Compound & Space group & System & Theory & Remark & Result \\
\hline
molybdenite (MoS2) & P6_3/mmc & carbon-carbon pair (C_S–C_S), 2H polytype, at the measured lattice, charge -1, D3h symmetry, local vibrational mode: the 3rd highest of 5, shared by the defect's C and C, 2-fold degenerate & HSE06 & - & harmonic vibrational frequency 649 cm-1 \\
gaseous AlMe2(CH2tBu) & - & name: dimethyl(neopentyl)aluminium & G0W0@ωB97X-D3(BJ)//ωB97X-D3(BJ) & not checked against measurements & electron binding energy of occupied level 8, numbered downward from the highest with degenerate levels taken together 13.8 eV; electron binding energy of occupied level 9, numbered downward from the highest with degenerate levels taken together 14.1 eV; electron binding energy of occupied level 10, numbered downward from the highest with degenerate levels taken together 15.3 eV; electron binding energy of occupied level 11, numbered downward from the highest with degenerate levels taken together 17.7 eV; electron binding energy of occupied level 12, numbered downward from the highest with degenerate levels taken together 21.5 eV; electron binding energy of occupied level 13, numbered downward from the highest with degenerate levels taken together 22.1 eV \\
hydrogen interstitial defect in a-In-Nb-O, In/Nb = 5/1 & - & charge state -1, H bonded to two In atoms (1.85 and 2.02 Å), closest O 2.55 Å away from H & r2SCAN & a learned potential made the glass; this method's wavenumbers just missed their lab check & wavenumber of the stiffest harmonic H mode 1380 cm-1; Bader charge of H -0.42 e \\
dissociation of adsorbed CH2CH into C2H2* and H* on Al-terminated NiAl(100) & - & - & rev-vdW-DF2 & this method missed its lab check & energy barrier for the surface reaction from the adsorbed initial state 0.55 eV \\
bare TiN(100) & - & surface Ti atom (bonded to 5 N, and to Cl of the adsorbate; 0.1 Å below the adsorbate-free surface's top heavy atom; one of 3 alike) beside reacted PCl3 (split into Cl2P (on Ti) and Cl (on Ti)), coverage 0.86 per nm² & r²SCAN ΔSCF on r²SCAN+rVV10 geometries & its lab check passed, but had no case like this; other products may be lower & Ti 2p3/2 CLS relative to the substrate component 0.22 eV; initial-state contribution to the substrate-referenced titanium 2p3/2 binding-energy shift 0.32 eV; relaxation contribution to the Ti 2p3/2 chemical shift with respect to the substrate peak -0.10 eV \\
monoclinic ZrO2 & P2_1/c & manganese-on-zirconium substitution, spin state with total moment 3 μB for defect charge 0 and 4 μB for defect charge -1 & r2SCAN & such values missed their lab check & relaxation energy in charge state 0, from the equilibrium geometry of charge state -1 1.13 eV; dimensionless Huang–Rhys coupling constant S for the defect relaxing in charge state 0 from its charge -1 geometry 24; effective phonon energy ħΩ in charge state 0, along the 0/-1 configuration coordinate 42 meV; relaxation energy in charge state -1, from the equilibrium geometry of charge state 0 1.22 eV; dimensionless Huang–Rhys coupling constant S for the defect relaxing in charge state -1 from its charge 0 geometry 27; effective phonon energy ħΩ in charge state -1, along the 0/-1 configuration coordinate 40 meV \\
InP & F-43m & ordered alloy with B on 1 of 8 In sites, neutral In7BP8 cell of symmetry F-43m, in shear on (111) along [11-2], other stresses relaxed & r2SCAN & - & separation of the indium–phosphorus neighbours most extended by the load when sheared to 17.5% strain 2.711 Å; separation of the indium–phosphorus neighbours most extended by the load when sheared to 21% strain 2.735 Å; separation of the indium–phosphorus neighbours most extended by the load when sheared to 24.5% strain 2.764 Å; separation of the indium–phosphorus neighbours most extended by the load when sheared to 28% strain 2.799 Å; separation of the indium–phosphorus neighbours most extended by the load when sheared to 29.8% strain 2.880 Å \\
h-BN & P63/mmc & interstitial H, net spin 0 μB at charge +1 and 1 μB at charge 0 & DD-r²SCAN & one charge is never the lowest (negative U) & (+1/0) donor level above the valence band 4.20 eV; (+1/0) donor level below the conduction band 2.53 eV \\
cubic Al3Sc & Pm-3m & free-standing (111) slab, 3.07 nm thick,, 13-atomic-layer slab, ordered O adsorption on the top side at 3.5 × 10¹⁴ atoms/cm², conduction along [10-1] at 300 K, site-projected within atomic spheres & r2SCAN & - & relative contribution of adsorbed oxygen to the ballistic conductance 0.8 %; layer-resolved ballistic conductance fraction (layer 1 from the top, mixed Al–Sc plane) 6.8 %; layer-resolved ballistic conductance fraction (layer 2 from the top, mixed Al–Sc plane) 7.4 %; layer-resolved ballistic conductance fraction (layer 3 from the top, mixed Al–Sc plane) 6.6 %; layer-resolved ballistic conductance fraction (layer 4 from the top, mixed Al–Sc plane) 7.2 %; layer-resolved ballistic conductance fraction (layer 5 from the top, mixed Al–Sc plane) 8.4 % \\
amorphous Ga-Zn oxide (Ga:Zn = 1:1) & - & O atom (bonded to 2 Ga and 2 Zn; 2.79 Å from the defect) at interstitial H (charge -1; as H on metal; nearest metals Ga at 1.6 Å, Ga at 2.5 Å, Zn at 2.7 Å, Ga at 2.8 Å and Zn at 3.0 Å) & r2SCAN & such values missed their lab check; a learned potential made the glass; usually not the lowest form at this charge; includes a lasting rearrangement of the glass; the sign means little, as η is near 1 & C_Q (e²qQ/h) of ¹⁷O -3.16 MHz; η (EFG) 0.92 \\
amorphous oxide of In and Ga in the atomic ratio 2:1 & - & O atom (bonded to 2 In and 2 Ga; 2.61 Å from the defect) at an O vacancy (charge 0; the missing O was bonded to 2 In and 1 Ga; nearest metals In at 1.7 Å, Ga at 1.9 Å, In at 2.4 Å, In at 3.4 Å and In at 3.4 Å) & r2SCAN & not checked against measurements; a learned potential made the glass; it may ionize in a larger cell; with the core hole its sign may differ & initial-state O 1s core-level shift (CLS) from the mean O binding energy in the defect-free film -0.06 eV; O 1s binding energy shift in the initial-state approximation, relative to the same atom without the defect 0.19 eV \\
SiBrI(ads) on the mixed Mo–Si termination of tetragonal MoSi2(110) & - & - & rev-vdW-DF2 & some starts fell apart, so it may be short-lived & nearest surface Mo distance from adsorbate Br 2.63 Å; shortest adsorbate-surface Si-Si bond length 2.36 Å; nearest surface Mo distance from adsorbate Si 3.13 Å; nearest surface Mo distance from adsorbate I 2.81 Å; internal Br-Si bond length of the adsorbate 2.61 Å; internal Si-I bond length of the adsorbate 2.86 Å \\
amorphous mixed oxide of indium, gallium and zinc in the atomic proportions 2:1:3 & - & O atom (bonded to 1 Ga and 3 Zn; 2.79 Å from the defect) at interstitial H (charge -1; as H on metal; nearest metals Ga at 1.6 Å, In at 2.1 Å, In at 2.9 Å, Zn at 3.4 Å and Ga at 3.7 Å) & r2SCAN & not checked against measurements; a learned potential made the glass; usually not the lowest form at this charge; includes a lasting rearrangement of the glass; without the cell's charged background, about 0.2 eV higher per unit of positive charge; with the core hole its sign may differ & initial-state O 1s core-level shift (CLS) from the mean O binding energy in the defect-free film 0.76 eV; O 1s binding energy shift in the initial-state approximation, relative to the same atom without the defect 0.04 eV \\
an N vacancy near the interface of Si3N4 on the polar faces of GaN & - & 6.0 Å into the GaN from interface 2, the N face, (000-1), of GaN against Si3N4, at a site bonded to 4 Ga & HSE06 & one site in one model; this method missed its lab check & A_iso(69Ga) of the atom with the highest spin population, q = 0 1033.0 MHz \\
MgO & Fm-3m & Ga on Mg's site next to interstitial H, charge -1, spin 1/2, about C3v symmetry, nucleus: Ga with 1 H at 1.61 Å, part of the defect and with the most spin & r²SCAN on HSE06 geometries & this charge is never the stable one & ⁶⁹Ga nuclear quadrupole coupling eQV_zz/h -50.0 MHz; spin density integrated over the atom's Voronoi cell 0.407 electrons \\
melt-quenched amorphous InGaZnO4 (quench rate 3 K/ps) & - & In atom (bonded to 5 O; 2.94 Å from the defect) at interstitial H (charge +1; as a hydroxyl; nearest metals Zn at 2.3 Å, Zn at 2.4 Å, Zn at 2.5 Å, Ga at 2.6 Å and In at 2.9 Å) & r2SCAN & not checked against measurements; a learned potential made the glass; includes a lasting rearrangement of the glass; without the cell's charged background, about 0.2 eV higher per unit of positive charge; with the core hole its sign may differ & initial-state In 1s core-level shift (CLS) from the mean In binding energy in the defect-free film -0.23 eV; In 1s binding energy shift in the initial-state approximation, relative to the same atom without the defect 0.01 eV \\